Relaxed structures from a DFT study of As on Ga's site at the perfect screw dislocation in GaAs (F-43m)

They can include metastable forms and reference structures, such as a clean host or a free molecule. Learned potentials proposed many of the starting structures, and made any amorphous part.

The defect in the dipole's cell (As289Ga287, charge -2), relaxed in r2SCAN:
576
Lattice="21.2493 -19.6576 2.0034 20.655 19.6576 -2.0062 0 0 16.0337" pbc="T T T"
Ga 30.109 10.236 -0.976
As 27.778 9.472 -0.76
Ga 13.84 6.899 -0.672
As 13.84 9.353 -0.741
As 25.474 6.174 -0.556
Ga 16.156 10.182 -0.594
Ga 23.13 10.254 -0.568
As 16.151 12.635 -0.557
Ga 25.433 13.55 -0.594
As 18.516 6.121 -0.498
Ga 20.829 6.959 -0.481
As 20.815 9.415 -0.526
As 23.118 12.712 -0.507
Ga 18.46 13.476 -0.473
Ga 18.546 3.668 -0.349
As 18.434 15.928 -0.323
Ga 20.732 16.78 -0.295
Ga 16.427 0.381 -0.037
Ga 23.254 0.429 -0.013
Ga 40.724 0.395 0.028
Ga 29.886 0.603 -0.043
As 20.654 19.23 -0.023
Ga 5.789 0.482 0.115
As 25.69 -3.657 0.394
Ga 14.12 -2.952 0.384
As 5.689 2.922 0.386
Ga 36.023 3.638 0.39
Ga 28.019 -2.843 0.501
As 33.74 2.793 0.567
Ga 8.003 3.701 0.621
As 11.851 -3.879 0.693
As 8.01 6.167 0.734
As 30.394 -6.946 0.842
Ga 11.811 -6.295 0.772
Ga 31.306 6.952 0.9
As 10.334 9.413 0.985
As 31.295 9.413 0.975
As 9.459 -6.966 1.116
Ga 10.33 6.953 1.064
Ga 32.712 -6.157 1.171
As 32.7 -3.697 1.218
Ga 28.97 3.81 1.228
As 28.961 6.239 1.192
Ga 12.661 10.203 1.213
As 12.727 2.787 1.334
Ga 26.622 10.268 1.294
As 15.019 6.095 1.378
As 17.326 9.379 1.428
As 24.3 9.447 1.422
As 26.618 12.732 1.364
Ga 14.97 13.469 1.427
Ga 7.041 -2.77 1.528
Ga 15.033 3.637 1.527
As 21.997 6.149 1.532
Ga 17.336 6.924 1.481
Ga 24.312 6.989 1.454
Ga 19.639 10.216 1.477
As 19.625 12.67 1.526
Ga 21.934 13.51 1.521
As 4.742 -3.646 1.584
Ga 35.016 -2.908 1.567
As 26.697 2.877 1.595
As 10.711 -0.568 1.663
As 19.716 2.847 1.692
Ga 22.024 3.691 1.682
As 21.898 15.963 1.679
Ga 12.943 0.372 1.921
As 17.5 -0.453 2.033
As 34.857 -0.484 1.954
As 24.419 -0.385 2.028
Ga 2.276 0.434 2.007
Ga 19.796 0.399 1.987
Ga 37.176 0.359 2.005
As 31.19 0.888 2.019
As 6.959 -0.334 2.098
Ga 26.747 0.41 2.099
As 20.007 -16.811 2.295
Ga 22.306 -15.958 2.309
As 22.204 -3.687 2.295
Ga 17.569 -2.905 2.279
Ga 24.513 -2.83 2.35
As 22.283 -13.504 2.446
As 19.925 -6.983 2.444
Ga 22.236 -6.138 2.45
As 15.267 -3.751 2.406
As 37.153 2.809 2.375
Ga 4.532 3.732 2.408
Ga 17.64 -12.731 2.49
Ga 24.592 -12.664 2.518
As 17.628 -10.274 2.542
As 24.589 -10.209 2.548
Ga 19.939 -9.438 2.493
Ga 15.278 -6.205 2.54
As 15.333 -13.558 2.586
As 26.896 -6.913 2.606
As 29.219 -3.628 2.616
Ga 10.61 -2.915 2.614
Ga 26.9 -9.36 2.679
As 9.177 3.016 2.723
Ga 32.557 3.672 2.711
Ga 12.969 -9.477 2.757
As 12.968 -7.026 2.772
Ga 29.218 -6.077 2.78
As 32.513 6.135 2.831
Ga 30.115 10.232 3.036
Ga 9.076 0.611 3.069
As 30.242 2.916 3.081
As 11.523 6.116 3.137
As 33.904 -7.003 3.2
Ga 8.289 -6.105 3.188
Ga 31.533 -2.793 3.173
Ga 11.525 3.649 3.232
Ga 13.842 6.929 3.337
Ga 27.803 6.964 3.264
As 13.83 9.39 3.264
As 27.793 9.432 3.262
As 8.314 -3.633 3.362
As 25.477 6.171 3.448
Ga 16.151 10.2 3.411
Ga 23.125 10.245 3.441
As 16.138 12.654 3.445
Ga 25.427 13.541 3.406
As 18.507 6.11 3.508
Ga 20.822 6.951 3.524
As 20.81 9.408 3.479
As 23.114 12.703 3.498
Ga 18.449 13.488 3.535
As 36.197 -3.74 3.569
Ga 3.542 -2.838 3.648
As 16.219 2.81 3.591
Ga 25.515 3.712 3.577
Ga 38.497 -2.901 3.693
As 23.198 2.875 3.699
Ga 18.534 3.654 3.658
As 18.417 15.942 3.681
Ga 20.718 16.788 3.715
As 31.317 -0.505 4
As 38.425 -0.452 3.954
As 3.387 -0.398 3.991
As 20.965 -0.427 4.009
Ga 16.262 0.371 3.974
Ga 23.254 0.419 3.989
Ga 40.72 0.395 4.007
As 20.632 19.237 3.991
As 13.933 -0.483 4.072
As 28.109 -0.258 4.058
Ga 33.66 0.236 4.105
Ga 5.652 0.439 4.077
As 23.48 -16.774 4.289
Ga 18.807 -16.011 4.33
As 18.735 -3.727 4.297
Ga 21.038 -2.877 4.27
Ga 18.762 -6.179 4.443
As 25.703 -3.644 4.401
Ga 14.075 -2.928 4.392
As 5.711 2.908 4.395
As 18.798 -13.55 4.475
As 25.764 -13.472 4.529
Ga 21.108 -12.704 4.459
As 21.102 -10.246 4.5
Ga 23.416 -9.401 4.536
As 16.453 -7.016 4.53
As 23.407 -6.947 4.478
Ga 27.989 -2.679 4.471
Ga 35.939 3.59 4.455
Ga 14.171 -12.744 4.642
Ga 16.464 -9.469 4.565
Ga 25.722 -6.091 4.569
As 33.642 2.723 4.64
Ga 28.076 -12.642 4.7
As 14.156 -10.297 4.711
As 28.079 -10.191 4.705
As 11.741 -3.666 4.68
Ga 7.998 3.839 4.68
As 30.406 -6.937 4.845
Ga 11.756 -6.153 4.774
As 7.99 6.261 4.757
Ga 30.403 -9.389 4.933
Ga 31.29 6.898 4.902
As 10.338 9.429 4.99
As 31.283 9.371 4.981
As 9.45 -6.957 5.134
Ga 10.335 6.972 5.069
Ga 32.74 -6.174 5.175
As 32.735 -3.749 5.21
As 28.994 6.015 5.177
Ga 12.66 10.223 5.237
Ga 28.97 3.479 5.327
Ga 26.613 10.266 5.287
As 12.721 2.736 5.371
As 15.013 6.077 5.379
As 17.323 9.376 5.428
As 24.297 9.436 5.427
As 26.603 12.724 5.368
Ga 14.973 13.463 5.45
Ga 7.058 -2.813 5.501
Ga 15.03 3.612 5.54
As 21.992 6.146 5.536
Ga 17.331 6.918 5.485
Ga 24.308 6.975 5.459
Ga 19.638 10.216 5.481
As 19.628 12.673 5.526
Ga 21.94 13.515 5.524
As 4.746 -3.661 5.583
Ga 35.027 -2.922 5.589
As 26.616 2.838 5.597
Ga 9.039 0.558 5.673
As 19.715 2.845 5.694
Ga 22.025 3.689 5.677
As 21.91 15.972 5.677
Ga 26.701 0.367 5.882
As 17.497 -0.464 5.977
As 35.033 -0.495 5.993
As 6.832 -0.391 6.026
As 24.386 -0.41 6.039
Ga 2.271 0.436 6.048
Ga 19.783 0.394 5.957
Ga 37.289 0.353 6.014
Ga 12.848 0.33 6.134
As 19.999 -16.812 6.296
Ga 22.3 -15.964 6.31
As 22.196 -3.699 6.312
Ga 17.557 -2.913 6.273
Ga 24.503 -2.849 6.345
As 15.256 -3.765 6.387
As 37.176 2.799 6.388
Ga 4.529 3.731 6.388
As 22.287 -13.507 6.451
Ga 17.616 -12.752 6.505
Ga 24.597 -12.66 6.527
Ga 19.929 -9.449 6.505
As 19.918 -6.993 6.458
Ga 15.271 -6.22 6.536
Ga 22.229 -6.15 6.46
As 15.307 -13.594 6.612
As 17.617 -10.29 6.557
As 24.592 -10.206 6.555
As 26.909 -6.916 6.609
As 29.246 -3.612 6.589
Ga 12.955 -9.497 6.734
Ga 26.911 -9.37 6.681
As 12.953 -7.038 6.721
As 9.172 2.872 6.653
Ga 29.23 -6.06 6.779
Ga 10.606 -3.017 6.826
Ga 32.426 3.581 6.773
As 32.458 6.066 6.853
Ga 30.106 10.214 7.034
As 10.694 -0.59 7.081
As 31.681 -0.468 7.072
As 11.509 6.108 7.137
As 33.9 -6.982 7.237
Ga 8.267 -6.116 7.205
Ga 31.577 -2.863 7.174
Ga 11.481 3.646 7.205
Ga 27.803 6.941 7.197
As 27.787 9.41 7.232
Ga 13.84 6.902 7.336
As 13.84 9.356 7.258
As 8.27 -3.657 7.4
As 30.132 2.767 7.351
As 25.477 6.152 7.447
Ga 16.156 10.183 7.419
Ga 23.128 10.252 7.443
Ga 25.431 13.55 7.414
As 18.514 6.12 7.514
Ga 20.827 6.958 7.53
As 20.813 9.415 7.485
As 16.153 12.635 7.452
As 23.115 12.711 7.505
Ga 18.46 13.476 7.542
As 36.202 -3.749 7.594
Ga 3.557 -2.829 7.646
As 16.242 2.815 7.604
Ga 25.496 3.692 7.606
Ga 38.499 -2.905 7.716
As 23.177 2.873 7.708
Ga 18.544 3.667 7.663
As 18.438 15.929 7.685
Ga 20.735 16.782 7.718
As 38.436 -0.458 8.002
As 3.485 -0.385 8.001
As 20.912 -0.428 8.015
As 27.786 -0.399 8.028
Ga 33.744 0.268 8.043
Ga 16.425 0.378 7.975
Ga 23.207 0.421 7.981
Ga 40.716 0.396 8.034
As 20.658 19.231 7.981
As 14.183 -0.506 8.059
Ga 5.787 0.482 8.129
As 23.474 -16.77 8.298
Ga 18.816 -16.003 8.336
As 18.714 -3.727 8.304
Ga 21.018 -2.878 8.275
As 25.694 -3.665 8.41
Ga 14.117 -2.957 8.401
As 5.69 2.922 8.4
As 18.804 -13.547 8.482
As 25.766 -13.471 8.539
Ga 21.112 -12.704 8.463
As 21.105 -10.249 8.507
Ga 23.418 -9.405 8.544
As 16.432 -7.022 8.54
As 23.407 -6.954 8.487
Ga 18.744 -6.183 8.45
Ga 28.013 -2.808 8.488
Ga 30.03 0.441 8.509
Ga 35.968 3.604 8.452
Ga 16.439 -9.482 8.574
Ga 25.723 -6.111 8.572
As 33.677 2.733 8.643
Ga 8.004 3.699 8.636
Ga 14.12 -12.768 8.652
Ga 28.073 -12.624 8.743
As 14.12 -10.298 8.72
As 28.079 -10.176 8.73
As 11.848 -3.887 8.71
As 8.011 6.164 8.749
Ga 11.805 -6.305 8.788
Ga 30.411 -9.39 8.946
As 30.411 -6.931 8.852
Ga 31.291 6.937 8.91
As 10.338 9.405 8.998
As 31.29 9.401 8.992
As 9.456 -6.983 9.131
Ga 10.331 6.947 9.079
Ga 32.726 -6.136 9.216
As 28.945 6.232 9.213
Ga 12.672 10.173 9.227
As 32.716 -3.673 9.284
As 12.728 2.786 9.35
Ga 28.961 3.803 9.275
Ga 26.623 10.256 9.278
As 15.02 6.092 9.388
As 17.327 9.375 9.441
As 24.3 9.442 9.429
As 26.618 12.724 9.363
Ga 7.039 -2.771 9.541
Ga 15.033 3.635 9.54
As 21.996 6.149 9.543
Ga 17.337 6.921 9.495
Ga 24.314 6.982 9.457
Ga 19.641 10.213 9.491
As 19.627 12.668 9.54
Ga 14.988 13.443 9.451
Ga 21.936 13.509 9.535
As 4.739 -3.645 9.596
Ga 35.037 -2.932 9.613
As 26.668 2.886 9.61
As 10.711 -0.57 9.68
As 19.709 2.846 9.707
Ga 22.015 3.691 9.69
As 21.901 15.963 9.693
Ga 12.944 0.37 9.937
As 34.977 -0.491 10.001
As 24.334 -0.403 10.034
Ga 2.279 0.435 10.018
Ga 19.781 0.398 10.004
Ga 26.614 0.412 9.966
Ga 37.264 0.37 10.044
As 17.489 -0.456 10.051
As 6.957 -0.335 10.112
As 20.006 -16.81 10.304
Ga 22.306 -15.956 10.322
As 22.192 -3.696 10.312
Ga 17.563 -2.908 10.296
Ga 24.499 -2.844 10.349
As 15.262 -3.755 10.423
As 37.184 2.815 10.398
Ga 4.536 3.731 10.421
As 22.285 -13.501 10.46
Ga 17.622 -12.747 10.509
Ga 24.595 -12.66 10.534
Ga 19.93 -9.447 10.509
As 19.918 -6.991 10.461
Ga 22.23 -6.147 10.464
As 15.312 -13.585 10.608
As 17.618 -10.287 10.56
As 24.595 -10.203 10.564
As 26.913 -6.901 10.623
Ga 15.273 -6.21 10.556
As 29.267 -3.616 10.632
Ga 10.608 -2.917 10.629
Ga 26.909 -9.353 10.696
As 9.176 3.012 10.738
Ga 32.491 3.643 10.743
Ga 12.962 -9.485 10.773
As 12.964 -7.032 10.789
Ga 29.247 -6.081 10.799
As 32.479 6.11 10.853
Ga 29.973 0.631 11.008
Ga 30.114 10.245 11.045
Ga 9.075 0.607 11.084
As 33.929 -7.041 11.212
Ga 8.287 -6.108 11.197
Ga 11.525 3.644 11.248
As 11.525 6.109 11.154
Ga 31.586 -2.911 11.331
As 30.133 3.043 11.263
Ga 27.777 7.021 11.258
As 13.839 9.368 11.281
As 27.781 9.472 11.267
As 8.312 -3.635 11.375
Ga 13.847 6.913 11.354
Ga 16.158 10.184 11.431
Ga 25.43 13.537 11.413
As 18.509 6.11 11.525
As 25.47 6.18 11.462
Ga 20.825 6.951 11.539
As 20.812 9.407 11.494
Ga 23.128 10.243 11.453
As 16.152 12.637 11.468
As 23.116 12.701 11.512
As 36.233 -3.765 11.592
As 16.219 2.812 11.609
Ga 25.491 3.72 11.588
Ga 18.46 13.478 11.555
Ga 38.528 -2.911 11.715
Ga 3.544 -2.838 11.661
As 23.182 2.883 11.716
Ga 18.534 3.654 11.677
As 18.433 15.932 11.705
Ga 20.73 16.785 11.735
As 38.485 -0.46 11.984
As 3.386 -0.398 12.006
As 20.947 -0.427 12.029
As 27.885 -0.329 11.988
Ga 16.262 0.373 11.995
Ga 23.225 0.433 12.009
Ga 40.765 0.397 12.029
As 20.649 19.234 12.021
As 13.933 -0.481 12.091
Ga 5.651 0.438 12.092
Ga 33.935 0.358 12.095
As 23.485 -16.773 12.299
Ga 18.832 -16 12.343
As 18.731 -3.728 12.315
Ga 21.033 -2.877 12.287
As 31.686 -0.564 12.286
As 25.694 -3.638 12.416
Ga 14.075 -2.926 12.408
As 5.71 2.906 12.411
As 18.806 -13.542 12.49
As 25.764 -13.473 12.544
Ga 21.115 -12.698 12.474
As 21.106 -10.241 12.515
As 16.449 -7.022 12.546
As 23.41 -6.942 12.493
Ga 18.758 -6.182 12.459
Ga 28.004 -2.769 12.483
Ga 36.001 3.63 12.464
Ga 16.455 -9.477 12.581
Ga 23.42 -9.398 12.551
Ga 25.728 -6.095 12.582
As 33.699 2.785 12.642
Ga 14.147 -12.763 12.656
Ga 28.077 -12.65 12.715
As 14.145 -10.309 12.728
As 28.079 -10.199 12.722
As 11.741 -3.662 12.696
Ga 7.997 3.834 12.696
Ga 11.757 -6.148 12.788
As 7.988 6.255 12.773
As 30.414 -6.965 12.866
Ga 31.288 6.949 12.915
Ga 30.406 -9.416 12.95
As 10.339 9.414 13.01
As 31.289 9.41 12.996
As 9.449 -6.947 13.147
Ga 10.334 6.96 13.086
Ga 32.768 -6.291 13.203
As 28.949 6.215 13.229
As 32.811 -3.877 13.261
Ga 28.935 3.768 13.298
Ga 12.67 10.18 13.261
Ga 26.606 10.285 13.306
As 12.721 2.737 13.39
As 15.015 6.075 13.402
As 24.296 9.442 13.445
As 26.601 12.737 13.386
Ga 7.059 -2.813 13.515
Ga 17.334 6.914 13.506
Ga 24.307 6.982 13.479
As 17.327 9.372 13.451
Ga 19.643 10.212 13.5
As 19.634 12.669 13.548
Ga 14.982 13.445 13.467
Ga 21.945 13.513 13.543
As 4.747 -3.664 13.595
Ga 35.079 -2.952 13.607
As 26.642 2.923 13.615
Ga 15.031 3.611 13.561
As 21.993 6.15 13.556
Ga 9.038 0.557 13.69
As 19.716 2.848 13.715
Ga 22.024 3.695 13.704
As 21.914 15.969 13.699
Ga 26.699 0.475 13.943
As 17.501 -0.459 13.999
As 35.129 -0.508 14
As 6.83 -0.391 14.043
As 24.404 -0.383 14.035
Ga 19.788 0.398 13.988
Ga 37.375 0.363 14.041
Ga 2.283 0.434 14.071
Ga 12.848 0.332 14.153
As 20.025 -16.81 14.306
Ga 22.319 -15.961 14.324
As 22.204 -3.683 14.326
Ga 17.56 -2.907 14.292
As 15.26 -3.758 14.404
Ga 24.512 -2.828 14.368
As 37.227 2.808 14.386
Ga 4.531 3.729 14.407
As 22.292 -13.505 14.467
Ga 17.633 -12.735 14.52
Ga 24.6 -12.661 14.543
Ga 19.937 -9.438 14.521
As 19.925 -6.982 14.473
Ga 22.237 -6.138 14.476
As 15.322 -13.567 14.625
As 17.625 -10.276 14.573
As 24.591 -10.208 14.571
As 26.899 -6.926 14.626
Ga 15.276 -6.211 14.551
As 29.217 -3.654 14.611
Ga 12.962 -9.477 14.747
Ga 26.909 -9.381 14.698
As 12.958 -7.022 14.736
As 9.17 2.871 14.671
Ga 29.224 -6.109 14.798
Ga 10.608 -3.013 14.842
As 31.661 -0.589 14.82
Ga 32.474 3.644 14.759
As 32.468 6.112 14.855
Ga 31.564 -3.015 15.138
As 10.694 -0.588 15.1
Ga 8.268 -6.109 15.221
As 30.12 2.939 15.23
Ga 11.479 3.645 15.224
As 11.508 6.107 15.158
As 33.918 -7.035 15.267
Ga 27.776 7.027 15.261
As 8.27 -3.651 15.417
As 36.217 -3.765 15.621
As 16.244 2.817 15.626
Ga 25.503 3.712 15.643
Ga 38.511 -2.911 15.734
Ga 3.561 -2.833 15.665
As 23.189 2.881 15.73
Ga 33.781 0.358 15.937
As 38.448 -0.466 16.043
As 3.489 -0.388 16.026
As 20.946 -0.418 16.035
As 27.727 -0.416 16.047
As 14.185 -0.502 16.077
As 23.477 -16.771 16.318
Ga 18.858 -15.993 16.344
As 18.723 -3.718 16.32
Ga 21.029 -2.868 16.296
As 18.817 -13.538 16.496
Ga 21.122 -12.697 16.479
As 21.11 -10.242 16.523
As 23.407 -6.949 16.502
Ga 18.752 -6.173 16.467
As 25.765 -13.473 16.557
Ga 16.449 -9.469 16.591
Ga 23.421 -9.401 16.561
As 16.44 -7.011 16.555
Ga 25.721 -6.108 16.591
Ga 14.139 -12.743 16.667
As 14.128 -10.278 16.734
As 28.074 -10.183 16.748
Ga 28.071 -12.629 16.759
Ga 30.406 -9.402 16.963
